Relaxed structures from a DFT study of one Ar atom in amorphous SnO2

They can include metastable forms, forms that only their symmetry keeps from distorting, and reference structures, such as a clean host or a free molecule. Many lattices were held, and may come from another functional. Learned potentials proposed many of the starting structures, and made any amorphous part.

A cell of the film with one added Ar (1 Ar, 70 O and 35 Sn atoms), relaxed in r2SCAN+rVV10:
106
Lattice="10.6012 -0.0528 0.2385 -0.0532 11.1189 -0.2633 0.2412 -0.2624 10.9249" pbc="T T T"
O 6.044 4.221 0.205
Sn 0.716 6.955 0.216
O 10.289 8.625 0.237
O 4.915 6.996 0.299
O 2.609 2.49 0.646
Sn 4.156 3.87 0.691
O 2.266 9.498 0.739
O 6.312 0.279 0.917
O 7.681 8.652 0.928
Sn 9.668 4.208 1.13
O 4.732 9.222 1.39
O 9.584 6.236 1.522
O 0.442 0.39 1.606
Sn 7.045 2.041 1.686
O 6.785 6.11 1.779
O 5.104 2.621 1.902
O 3.691 5.335 1.989
Sn 6.582 10.012 2.124
O 0.646 3.735 2.15
O 1.474 6.893 2.158
O 8.36 3.349 2.27
Sn 1.622 1.89 2.36
Sn 5.011 7.046 2.362
Sn 8.221 7.304 2.554
Sn 3.219 9.865 2.649
O 8.342 -0.069 2.802
O 3.269 0.736 2.847
Sn 1.938 5.07 3.071
O 6.579 8.326 3.224
O 9.63 8.531 3.304
Sn 10.081 10.557 3.268
O 2.825 3.204 3.366
O 3.513 8.014 3.441
O 1.334 9.617 3.366
O 6.564 1.649 3.638
O 5.128 10.446 3.645
Sn 4.511 2.167 3.786
O 0.77 1.001 3.964
Sn 0.695 7.808 4.001
O 0.197 5.791 4.054
O 7.992 6.104 4.16
O 5.112 6.316 4.209
Ar 9.681 2.774 4.613
O 5.529 3.644 4.889
O 2.67 5.456 4.933
O 9.992 10.502 5.341
Sn 6.372 5.423 5.407
Sn 3.717 7.236 5.441
Sn 7.076 2.381 5.472
O 4.704 1.315 5.629
Sn 5.574 10.446 5.629
O 1.728 2.646 5.741
Sn 9.261 5.817 5.669
O 1.891 8.033 5.673
O 7.929 4.156 5.818
O 7.43 0.452 5.884
Sn 0.968 0.851 5.975
O 10.068 7.645 5.992
O 2.305 10.711 6.236
O 4.535 8.869 6.257
O 7.096 9.223 6.497
Sn 1.925 4.404 6.557
O 5.05 6.301 6.741
O 7.6 6.459 6.737
Sn 8.698 10.413 6.87
O 10.507 5.002 6.971
O 3.819 4.029 7.277
O 6.466 2.718 7.383
Sn 0.738 7.811 7.429
Sn 4.585 2.178 7.501
O 2.363 6.215 7.506
O 5.048 0.056 7.778
O 10.264 0.693 7.77
Sn 6.482 7.76 7.791
O 9.572 9.012 8.138
Sn 2.931 10.663 8.115
O 2.898 1.624 8.256
O 1.121 3.585 8.309
O 8.921 3.053 8.509
O 7.825 0.38 8.632
Sn 4.008 5.642 8.621
O 1.781 9.064 8.679
O 4.741 7.576 8.806
O 6.052 5.095 8.927
Sn 10.124 4.686 8.977
O 10.597 6.638 9.197
Sn 7.023 3.246 9.308
O 7.82 7.067 9.343
O 6.783 9.277 9.35
Sn 9.449 1.243 9.552
O 5.382 1.942 9.6
Sn 6.084 0.013 9.721
O 4.168 10.234 9.731
O 1.65 0.431 9.771
Sn 1.946 2.574 9.811
O 3.467 4.102 9.913
Sn 8.725 8.78 10.022
O 2.725 6.832 10.229
O 8.625 4.681 10.418
O 9.588 10.621 10.351
Sn 4.021 8.356 10.546
O 0.756 4.754 10.588
Sn 0.945 10.105 10.634
O 7.884 1.923 10.682
Sn 6.922 5.885 10.69
O 10.612 2.322 10.803

A cell of the film with one added Ar (1 Ar, 70 O and 35 Sn atoms), relaxed in r2SCAN+rVV10:
106
Lattice="10.6012 -0.0528 0.2385 -0.0532 11.1189 -0.2633 0.2412 -0.2624 10.9249" pbc="T T T"
Sn 0.706 6.957 0.223
O 10.291 8.62 0.222
O 6.045 4.14 0.285
O 4.939 7.01 0.34
O 2.534 2.537 0.687
Sn 4.093 3.919 0.731
O 2.261 9.491 0.741
O 6.291 0.333 0.872
O 7.662 8.685 0.947
Sn 9.637 4.205 1.146
O 4.704 9.271 1.378
O 9.533 6.25 1.515
O 0.447 0.375 1.624
Sn 6.911 2.179 1.592
O 4.948 2.581 1.895
O 6.781 6.096 1.856
O 3.645 5.393 1.997
Sn 6.537 10.088 2.113
O 0.561 3.785 2.207
O 1.443 6.948 2.161
O 8.374 3.269 2.284
Sn 1.506 1.948 2.392
Sn 4.996 7.097 2.392
Sn 8.202 7.372 2.562
Sn 3.19 9.884 2.661
O 8.299 -0.075 2.836
O 3.107 0.761 2.988
Sn 1.892 5.121 3.072
O 6.523 8.384 3.196
O 9.646 8.578 3.262
Sn 10.028 10.61 3.272
O 2.747 3.255 3.359
O 1.319 9.716 3.431
O 6.468 1.626 3.531
O 3.479 8.032 3.456
O 5.062 10.465 3.64
Sn 4.401 2.173 3.809
O 0.476 1.212 3.981
O 0.164 5.844 4.021
Sn 0.66 7.876 4.022
O 5.076 6.316 4.211
O 7.94 6.441 4.316
O 5.438 3.641 4.86
O 2.646 5.458 4.937
O 7.958 4.099 5.194
Sn 7.006 2.315 5.342
Sn 6.381 5.388 5.339
O 10.028 10.433 5.36
Sn 3.701 7.222 5.476
O 4.807 1.319 5.63
Sn 9.273 5.779 5.643
Sn 5.583 10.38 5.619
O 1.867 8.033 5.677
O 7.417 0.371 5.837
O 1.973 2.521 5.802
Sn 1.017 0.776 5.938
Ar 9.679 2.51 5.963
O 10.038 7.63 6.016
O 2.405 10.704 6.187
O 4.465 8.884 6.258
Sn 1.987 4.35 6.546
O 7.118 9.091 6.503
O 5.144 6.323 6.726
O 7.665 6.095 6.895
Sn 8.713 10.335 6.87
O 10.563 4.995 6.954
O 6.546 2.847 7.279
O 3.877 4.043 7.303
Sn 0.733 7.8 7.427
Sn 4.662 2.188 7.489
O 2.424 6.215 7.472
O 5.106 0.038 7.758
O 10.388 0.543 7.836
Sn 6.581 7.607 7.82
Sn 2.971 10.64 8.089
O 9.556 8.95 8.164
O 2.995 1.601 8.29
O 1.164 3.57 8.3
O 8.977 3.055 8.523
O 7.867 0.375 8.578
Sn 4.008 5.643 8.654
O 1.794 9.058 8.654
O 4.797 7.543 8.824
Sn 10.165 4.677 8.985
O 6.041 5.078 9.024
O 10.639 6.614 9.197
Sn 7.07 3.259 9.283
O 6.824 9.259 9.335
O 7.846 7.029 9.419
Sn 9.488 1.215 9.536
O 5.463 1.946 9.506
Sn 6.122 -0.009 9.677
O 4.198 10.219 9.707
O 1.7 0.409 9.778
Sn 1.967 2.523 9.8
O 3.463 4.091 9.922
Sn 8.723 8.781 10.053
O 2.737 6.824 10.236
O 8.607 4.645 10.418
O 9.601 10.615 10.36
Sn 4.035 8.357 10.542
O 7.904 1.916 10.634
O 0.735 4.757 10.604
Sn 0.953 10.106 10.641
O 10.63 2.316 10.79
Sn 6.931 5.846 10.77

A cell of the film with one added Ar (1 Ar, 70 O and 35 Sn atoms), relaxed in r2SCAN+rVV10:
106
Lattice="10.6012 -0.0528 0.2385 -0.0532 11.1189 -0.2633 0.2412 -0.2624 10.9249" pbc="T T T"
O 6.007 4.331 0.088
O 4.969 7.136 0.228
Sn 0.726 6.988 0.324
O 10.364 8.672 0.272
O 2.646 2.477 0.685
O 7.873 8.117 0.687
O 2.222 9.525 0.707
Sn 4.219 3.816 0.767
O 6.021 0.515 0.936
Sn 9.669 4.178 1.167
O 4.618 9.358 1.273
Sn 6.651 9.832 1.315
O 0.425 0.433 1.601
O 9.647 6.157 1.659
Sn 7.212 1.885 1.824
O 6.695 5.995 1.83
O 3.694 5.386 1.938
O 5.305 2.773 2.051
O 0.707 3.839 2.134
O 8.216 10.974 2.112
O 1.502 6.957 2.215
Sn 4.938 7.091 2.256
Sn 1.494 2 2.422
O 8.537 3.199 2.411
Sn 8.174 7.19 2.529
Sn 3.136 9.925 2.618
O 6.495 8.442 2.749
O 3.042 0.788 2.817
Sn 2.026 5.088 3.116
O 9.566 8.535 3.181
Sn 9.949 10.611 3.192
O 2.908 3.212 3.366
O 3.492 8.084 3.376
O 1.218 9.719 3.376
Sn 4.547 1.941 3.718
O 4.793 10.692 3.67
O 6.652 1.495 3.752
O 0.249 1.314 3.922
Sn 0.593 7.845 3.988
O 0.323 5.753 4.066
O 8.027 5.94 4.131
O 5.183 6.518 4.132
O 5.83 3.621 4.838
O 2.81 5.496 4.96
Ar 7.501 8.611 5.04
Sn 6.338 5.428 5.238
O 9.791 10.546 5.301
Sn 3.718 7.349 5.369
Sn 7.328 2.354 5.463
O 8.895 3.488 5.475
Sn 9.378 5.467 5.579
O 1.852 8.075 5.616
Sn 5.3 10.665 5.59
O 4.582 1.514 5.682
O 1.558 2.78 5.668
Sn 0.734 1.005 5.891
O 9.997 7.481 5.928
O 7.256 0.352 6.021
O 4.459 9.004 6.163
O 2.141 10.908 6.161
Sn 1.991 4.443 6.583
O 5.105 6.398 6.59
O 7.661 5.916 6.694
Sn 8.582 10.413 6.965
O 10.644 5.163 7.071
O 6.6 2.915 7.338
O 3.882 4.156 7.331
Sn 0.752 7.777 7.359
O 2.385 6.284 7.532
O 6.945 9.259 7.477
Sn 4.699 2.326 7.563
O 10.136 0.743 7.746
O 4.989 0.175 7.765
Sn 6.488 7.334 7.778
O 9.714 9.05 8.033
Sn 2.859 10.773 8.015
O 2.983 1.739 8.282
O 1.186 3.647 8.352
O 9.008 3.119 8.59
O 1.835 9.095 8.614
O 7.804 0.466 8.723
O 4.697 7.655 8.736
Sn 3.924 5.718 8.783
O 6.027 5.343 8.897
Sn 10.19 4.764 9.032
O 10.542 6.768 9.234
O 7.863 7.07 9.197
Sn 7.119 3.292 9.356
Sn 9.493 1.27 9.61
O 5.487 2.001 9.556
O 4.146 10.305 9.644
Sn 6.077 -0.002 9.691
O 1.596 0.501 9.688
Sn 2.008 2.615 9.842
Sn 8.945 8.635 9.88
O 3.501 4.124 10.001
O 6.966 9.45 10.155
O 2.728 6.844 10.274
O 9.638 10.573 10.274
O 8.641 4.769 10.457
Sn 3.963 8.45 10.452
O 0.742 4.825 10.599
Sn 0.973 10.181 10.619
Sn 6.992 6.004 10.73
O 8.008 2.016 10.806
O 10.682 2.351 10.853

A cell of the film with one added Ar (1 Ar, 70 O and 35 Sn atoms), relaxed in r2SCAN+rVV10:
106
Lattice="10.6012 -0.0528 0.2385 -0.0532 11.1189 -0.2633 0.2412 -0.2624 10.9249" pbc="T T T"
O 6.031 4.198 0.197
Sn 0.706 6.932 0.213
O 10.279 8.604 0.239
O 4.905 6.967 0.297
O 2.593 2.481 0.643
Sn 4.141 3.854 0.686
O 2.258 9.468 0.736
O 6.301 0.255 0.915
O 7.671 8.628 0.929
Sn 9.661 4.184 1.131
O 4.724 9.194 1.389
O 9.572 6.213 1.518
O 0.432 0.365 1.602
Sn 7.026 2.022 1.676
O 6.772 6.084 1.78
O 5.091 2.604 1.895
O 3.677 5.311 1.988
Sn 6.573 9.99 2.126
O 0.624 3.699 2.165
O 1.459 6.859 2.159
O 8.333 3.339 2.255
Sn 1.616 1.861 2.356
Sn 4.999 7.022 2.361
Sn 8.209 7.279 2.554
Sn 3.207 9.838 2.646
O 8.338 -0.099 2.799
O 3.269 0.709 2.821
Sn 1.926 5.036 3.073
O 6.568 8.303 3.224
O 9.619 8.502 3.306
Sn 10.078 10.527 3.265
O 2.816 3.173 3.367
O 3.501 7.987 3.438
O 1.323 9.581 3.358
O 6.551 1.617 3.629
O 5.113 10.422 3.642
Sn 4.503 2.135 3.776
O 0.788 0.958 3.962
Sn 0.682 7.774 3.997
O 0.186 5.754 4.054
O 7.981 6.077 4.157
O 5.102 6.293 4.208
Ar 9.596 2.642 4.564
O 5.524 3.619 4.878
O 2.662 5.432 4.931
O 9.97 10.49 5.337
Sn 6.365 5.395 5.402
Sn 3.704 7.212 5.439
Sn 7.059 2.351 5.467
O 4.683 1.293 5.624
Sn 5.554 10.417 5.628
O 1.648 2.651 5.717
Sn 9.251 5.783 5.665
O 1.873 8.001 5.668
O 7.929 4.123 5.806
O 7.404 0.421 5.885
Sn 0.95 0.836 5.977
O 10.051 7.617 5.986
O 2.283 10.688 6.226
O 4.488 8.861 6.254
O 7.071 9.19 6.501
Sn 1.91 4.386 6.556
O 5.046 6.284 6.736
O 7.594 6.423 6.738
Sn 8.678 10.382 6.865
O 10.498 4.991 6.979
O 3.808 4.004 7.265
O 6.452 2.7 7.378
Sn 0.72 7.784 7.424
Sn 4.572 2.153 7.502
O 2.357 6.195 7.502
O 5.033 0.036 7.775
O 10.251 0.661 7.774
Sn 6.486 7.721 7.801
O 9.55 8.979 8.133
Sn 2.921 10.632 8.101
O 2.87 1.601 8.228
O 1.112 3.567 8.31
O 8.909 3.03 8.504
O 7.81 0.352 8.627
Sn 3.999 5.62 8.614
O 1.762 9.042 8.67
O 4.735 7.551 8.803
O 6.046 5.077 8.922
Sn 10.113 4.663 8.98
O 10.593 6.614 9.203
Sn 7.011 3.224 9.3
O 7.818 7.041 9.348
O 6.775 9.25 9.355
Sn 9.434 1.221 9.547
O 5.365 1.917 9.593
Sn 6.071 -0.013 9.719
O 4.159 10.205 9.722
O 1.661 0.407 9.776
Sn 1.936 2.545 9.803
O 3.461 4.074 9.899
Sn 8.716 8.76 10.026
O 2.717 6.807 10.225
O 9.584 10.599 10.343
O 8.615 4.653 10.417
Sn 4.016 8.329 10.544
O 0.751 4.728 10.594
Sn 0.939 10.081 10.63
O 7.865 1.895 10.672
Sn 6.915 5.859 10.693
O 10.601 2.297 10.797

A cell of the film (70 O and 35 Sn atoms), relaxed in r2SCAN+rVV10:
105
Lattice="10.6012 -0.0528 0.2385 -0.0532 11.1189 -0.2633 0.2412 -0.2624 10.9249" pbc="T T T"
O 6.069 4.104 0.227
Sn 0.702 6.985 0.29
O 4.968 7.068 0.258
O 10.361 8.696 0.289
O 7.955 7.819 0.615
O 2.634 2.528 0.721
O 2.297 9.544 0.711
Sn 4.111 3.997 0.756
Sn 9.739 4.157 1.141
O 5.758 0.757 1.153
O 4.638 9.279 1.381
O 0.51 0.409 1.636
Sn 6.857 2.406 1.634
O 9.664 6.1 1.681
O 3.588 5.51 1.946
O 6.65 5.969 1.873
Sn 6.422 10.226 1.934
O 5.079 3.13 2.237
O 0.66 3.796 2.18
O 1.429 7.004 2.222
O 8.272 10.908 2.234
O 8.453 3.272 2.277
Sn 4.98 7.16 2.309
Sn 1.513 1.974 2.482
Sn 8.185 7.176 2.536
Sn 3.118 9.903 2.656
O 6.613 8.433 2.89
O 3.111 0.785 3.023
Sn 1.933 5.147 3.11
Sn 9.962 10.579 3.207
O 9.512 8.511 3.282
O 2.787 3.265 3.443
O 3.466 8.084 3.447
O 1.218 9.694 3.365
O 6.576 1.616 3.58
O 5.073 10.458 3.622
Sn 4.479 2.152 3.847
O 0.235 1.288 3.969
O 0.247 5.791 4.083
Sn 0.518 7.867 4.057
O 7.978 6.042 4.213
O 5.108 6.483 4.17
O 5.726 3.591 4.934
O 2.742 5.477 4.965
Sn 6.319 5.404 5.221
O 8.786 3.547 5.339
O 9.941 10.368 5.299
Sn 7.322 2.294 5.364
Sn 3.631 7.303 5.422
O 4.667 1.325 5.634
Sn 9.335 5.482 5.625
Sn 5.521 10.432 5.606
O 1.67 2.668 5.718
O 1.761 8.032 5.671
O 7.412 0.318 5.858
Sn 0.799 0.918 5.907
O 9.906 7.468 6.033
O 4.298 8.992 6.231
O 2.154 10.792 6.16
O 7.013 9.031 6.538
Sn 2.011 4.377 6.588
O 5.074 6.332 6.62
O 7.603 5.815 6.755
Sn 8.651 10.271 6.836
O 10.638 5.043 7.054
O 6.639 2.783 7.284
O 3.921 4.069 7.309
Sn 0.679 7.779 7.437
Sn 4.731 2.195 7.486
O 2.406 6.235 7.515
Sn 6.5 7.389 7.607
O 5.099 0.063 7.724
O 10.104 0.689 7.686
Sn 3.008 10.643 7.956
O 9.622 9.014 8.149
O 3.01 1.635 8.205
O 1.218 3.565 8.35
O 8.982 3.046 8.557
O 1.848 9.064 8.618
O 7.802 0.073 8.706
Sn 3.966 5.687 8.719
O 4.787 7.606 8.743
Sn 10.219 4.667 9.024
O 6.069 5.194 9.018
O 7.678 7.327 9.159
Sn 7.072 3.332 9.276
O 10.55 6.664 9.257
Sn 9.43 1.201 9.526
O 5.45 1.996 9.481
O 4.283 10.233 9.645
O 1.76 0.426 9.71
Sn 2.042 2.483 9.806
O 3.485 4.115 9.941
Sn 6.155 0.118 9.961
Sn 8.805 8.798 10.068
O 2.738 6.851 10.259
O 9.722 10.631 10.313
O 8.599 4.717 10.38
Sn 4.038 8.403 10.486
O 7.805 1.778 10.627
O 0.775 4.791 10.595
O 7.015 9.658 10.63
Sn 1.028 10.164 10.625
Sn 7.043 6.041 10.741
O 10.638 2.31 10.764

A cell of the film with one added Ar (1 Ar, 70 O and 35 Sn atoms), relaxed in r2SCAN+rVV10:
106
Lattice="10.684 0.0784 0.0912 0.0793 10.8844 -0.5332 0.0901 -0.5462 10.9422" pbc="T T T"
O 9.535 10.19 -0.413
O 0.229 1.685 0.088
O 7.976 8.506 0.135
Sn 3.495 9.87 0.173
O 9.47 3.82 0.431
Sn 7.377 6.696 0.369
O 1.593 10.444 0.402
Sn 4.943 5.125 0.553
O 2.052 3.106 0.833
O 3.85 0.974 1.071
Sn 0.125 6.742 1.158
O 6.842 0.097 1.277
O 8.943 6.03 1.413
O 3.352 5.924 1.462
Sn 8.686 9.847 1.461
O 7.398 2.954 1.675
Sn 5.702 1.803 1.848
O 4.55 3.522 1.773
O 1.722 7.963 1.774
O 4.335 9.092 1.832
O 6.219 5.995 1.881
Sn 1.115 1.447 1.966
O 0.51 5.072 2.28
O 9.98 8.464 2.286
Sn 2.445 4.406 2.461
Sn 9.167 4.168 2.572
O 7.194 8.35 2.599
O 10.241 0.182 2.701
Sn 3.411 7.492 2.789
Sn 0.852 9.457 3.01
O 10.407 2.622 3.093
Sn 5.998 9.779 3.22
O 2.052 0.23 3.395
O 2.364 2.726 3.447
O 5.056 0.734 3.467
O 7.844 -0.041 3.636
Sn 6.769 6.61 3.705
O 8.657 5.697 3.869
O 2.656 5.846 3.946
O 8.162 2.913 4.108
O 4.967 7.903 4.07
O 2.431 8.661 4.131
O 6.087 4.779 4.163
Sn 9.298 1.211 4.347
Sn 3.283 1.384 4.579
O 10.515 10.303 4.654
O 0.165 7.432 5.203
O 6.328 10.036 5.188
O 0.097 4.717 5.27
O 7.511 7.457 5.372
O 4.859 2.383 5.465
Sn 6.768 3.509 5.479
Sn 1.651 6.014 5.744
Sn 9.227 6.258 5.736
Sn 3.541 8.822 5.816
O 3.841 -0.06 5.954
Ar 4.678 5.903 5.975
O 1.845 1.747 6.078
O 9.876 2.001 6.143
O 7.333 1.719 6.364
O 2.476 4.182 6.517
O 8.17 4.718 6.547
Sn 10.608 9.259 6.469
O 1.893 9.807 6.504
Sn 0.577 3.334 6.646
Sn 5.551 0.864 6.716
O 8.817 10.229 6.678
O 2.595 7.361 6.786
Sn 7.132 8.909 6.76
O 5.021 8.547 7.143
O 9.132 7.651 7.221
O 5.751 3.852 7.415
O 0.616 5.702 7.592
Sn 2.168 0.737 7.765
Sn 8.917 1.33 7.846
O 4.13 1.631 8.05
Sn 3.825 3.761 7.989
O 6.399 6.55 8.018
O 6.309 -0.127 8.225
O 0.155 0.396 8.308
Sn 7.301 4.837 8.382
O 0.354 8.662 8.361
O 10.363 3.102 8.485
O 7.882 2.915 8.684
O 3.529 5.655 8.673
O 7.553 8.811 8.745
Sn 4.827 7.338 8.9
O 2.148 2.562 8.973
Sn 1.657 6.437 9.109
Sn 9.256 7.877 9.314
O 8.595 5.919 9.532
O 2.621 -0.003 9.624
Sn 0.605 10.265 9.599
Sn 6.793 10.404 9.646
O 8.394 0.726 9.808
O 2.986 7.86 9.776
O 5.154 9.189 9.88
O 4.247 3.513 10.004
Sn 0.599 3.063 10.244
O 0.194 7.198 10.346
Sn 3.658 1.647 10.397
O 6.83 4.274 10.508
O 1.236 4.952 10.536
O 5.856 1.41 10.634
Sn 7.846 2.488 10.643
O 5.468 6.425 10.635

A cell of the film with one added Ar (1 Ar, 70 O and 35 Sn atoms), relaxed in r2SCAN+rVV10:
106
Lattice="10.684 0.0784 0.0912 0.0793 10.8844 -0.5332 0.0901 -0.5462 10.9422" pbc="T T T"
O 0.202 1.752 0.023
Sn 3.327 9.995 0.111
O 8.09 8.252 0.21
O 9.625 4.098 0.323
O 1.367 10.274 0.288
Sn 7.487 6.382 0.39
O 6.853 10.721 0.803
Sn 5.125 4.606 0.863
O 1.762 3.34 1.023
O 3.247 1.13 1.103
O 7.237 4.377 1.07
Sn 0.112 6.824 1.206
O 3.49 5.651 1.541
Sn 8.646 9.782 1.466
O 8.307 2.14 1.569
O 8.97 6.181 1.643
O 1.807 7.886 1.603
Sn 1.228 1.51 1.847
O 5.934 6.385 1.842
O 4.213 9.144 1.757
O 5.03 3.152 2.201
O 10.059 8.554 2.326
Sn 6.502 1.772 2.368
Sn 9.166 4.221 2.442
O 0.364 5.29 2.516
Sn 2.183 4.513 2.601
O 10.294 0.281 2.656
Sn 3.46 7.411 2.659
O 7.278 8.473 2.666
Sn 0.92 9.571 2.918
O 10.378 2.777 3.211
Sn 5.933 9.779 3.166
O 2.107 0.281 3.314
O 5.061 0.689 3.403
O 2.328 2.813 3.512
O 7.822 0.147 3.562
Sn 6.739 6.667 3.695
O 7.592 2.81 3.902
O 8.445 5.455 3.967
O 2.625 5.929 3.987
O 4.936 8.019 4.022
O 2.408 8.639 3.972
Sn 9.347 1.298 4.233
Sn 3.349 1.447 4.458
O 5.686 5.215 4.545
O 10.605 10.368 4.611
O 6.348 10.089 5.14
O 0.163 7.434 5.338
O 7.597 7.563 5.268
O 4.862 2.368 5.446
Sn 6.527 3.681 5.452
Sn 3.635 8.867 5.535
O 10.745 4.829 5.562
Sn 1.673 6.015 5.821
Sn 9.168 6.226 5.763
O 3.808 0 5.892
O 1.866 1.691 6.02
O 9.794 2.09 6.025
O 7.252 1.926 6.441
O 3.252 7.083 6.426
Sn 10.615 9.366 6.423
O 2.489 4.21 6.509
O 2.001 9.557 6.535
O 8.002 4.723 6.552
O 8.79 10.233 6.591
Sn 5.582 0.853 6.695
Sn 0.649 3.226 6.689
Sn 7.181 8.925 6.763
O 5.017 8.845 7.031
O 8.945 7.55 7.286
O 5.508 4.024 7.352
Sn 2.203 0.597 7.648
Sn 8.81 1.461 7.746
O 0.792 5.989 7.678
O 6.253 6.654 7.775
O 0.168 0.355 8.059
O 4.148 1.534 8.088
Sn 3.721 3.69 8.136
Sn 4.43 7.214 8.086
O 6.479 0.008 8.234
O 0.153 8.731 8.335
O 10.199 3.067 8.438
Sn 7.069 4.903 8.36
O 1.979 2.738 8.645
O 3.485 5.575 8.838
O 7.428 8.789 8.813
O 7.625 3.025 8.875
Sn 1.662 6.491 9.329
Sn 9.163 7.812 9.315
O 8.523 5.8 9.477
O 3.043 8.011 9.475
Sn 0.405 10.347 9.517
O 2.414 0.101 9.559
O 8.611 0.762 9.659
O 4.892 10.123 9.782
Sn 6.896 -0.395 10.229
Sn 0.727 3.097 10.211
O 4.129 3.185 10.223
O 6.041 5.051 10.194
Sn 4.125 1.181 10.273
O 10.798 7.318 10.462
O 9.419 9.681 10.511
O 1.267 5.021 10.644
Ar 5.551 7.618 10.58
Sn 8.111 2.443 10.706
O 6.177 1.451 10.847

A cell of the film with one added Ar (1 Ar, 70 O and 35 Sn atoms), relaxed in r2SCAN+rVV10:
106
Lattice="10.684 0.0784 0.0912 0.0793 10.8844 -0.5332 0.0901 -0.5462 10.9422" pbc="T T T"
O 5.332 6.986 -0.278
O 0.196 1.627 0.07
O 7.953 8.574 0.119
Sn 3.477 9.824 0.183
O 9.465 3.862 0.385
O 1.533 10.349 0.473
Sn 4.942 5.063 0.559
Sn 7.234 6.833 0.587
O 1.953 3.072 0.873
O 3.752 0.913 1.137
Sn 0.143 6.747 1.144
O 6.934 0.136 1.257
Sn 8.786 9.921 1.337
O 3.337 5.875 1.417
O 8.929 6.069 1.377
O 7.106 2.978 1.539
O 1.822 7.884 1.686
Sn 5.582 1.714 1.764
O 4.411 3.461 1.813
O 4.341 9.003 1.81
O 6.157 5.753 1.992
Sn 0.874 1.563 2.068
O 10.077 8.534 2.164
O 0.595 5.178 2.299
Sn 2.489 4.349 2.462
O 6.973 7.999 2.458
Sn 9.312 4.524 2.731
Sn 3.463 7.374 2.805
Sn 1.033 9.422 2.815
O 10.158 0.226 2.925
O 10.22 2.822 3.035
Sn 5.962 9.584 3.167
O 8.003 10.127 3.198
O 2.025 0.273 3.314
O 5.078 0.617 3.432
O 2.188 2.745 3.56
Ar 7.769 1.846 3.678
O 9.053 6.263 3.847
Sn 6.862 6.421 3.825
O 7.583 4.335 3.894
O 2.749 5.75 3.949
O 2.486 8.641 4.046
O 4.959 7.987 4.141
Sn 3.277 1.348 4.498
O 0.178 9.865 4.626
Sn 9.216 0.192 4.931
O 5.52 5.462 4.953
O 6.345 10.13 5.115
O 4.802 2.444 5.338
O 0.119 4.651 5.288
O 0.414 7.328 5.392
O 7.594 7.577 5.372
Sn 6.465 3.855 5.581
Sn 3.711 8.713 5.7
Sn 1.817 5.868 5.804
Sn 9.345 6.319 5.819
O 3.822 -0.058 5.909
O 1.771 1.529 6.021
O 9.727 1.834 5.991
O 7.202 2.014 6.335
O 8.843 10.358 6.308
Sn 0.542 3.09 6.43
O 2.448 4.002 6.53
Sn 0.152 9.053 6.527
Sn 5.528 0.934 6.614
O 8.146 4.858 6.603
O 3.193 7.018 6.566
Sn 7.093 8.959 6.71
O 2.147 9.548 6.674
O 9.246 7.801 7.23
O 5.063 8.759 7.195
O 5.622 4.031 7.486
O 0.711 5.753 7.593
Sn 2.28 0.586 7.72
Sn 8.744 1.438 7.82
O 6.369 6.674 7.946
O 4.102 1.635 7.953
O 6.499 0.06 8.113
Sn 3.737 3.742 8.062
O 0.222 0.138 8.199
O 10.357 2.891 8.318
Sn 7.246 4.968 8.438
O 0.521 8.52 8.473
O 7.834 3.037 8.696
O 7.663 8.967 8.652
O 3.486 5.626 8.755
Sn 4.775 7.35 8.839
O 2.111 2.444 9.011
Sn 1.631 6.427 9.178
Sn 9.242 7.878 9.334
O 8.536 6.001 9.577
Sn 0.715 10.214 9.601
O 2.66 -0.063 9.661
O 2.979 7.882 9.738
O 8.377 0.816 9.783
O 5.183 9.177 9.905
O 4.187 3.455 10.048
Sn 6.681 -0.431 10.123
Sn 0.525 3.012 10.178
O 0.163 7.181 10.381
O 9.661 9.681 10.441
Sn 3.53 1.622 10.49
O 6.806 4.365 10.498
O 1.179 4.893 10.498
O 5.664 1.307 10.559
Sn 7.84 2.588 10.652
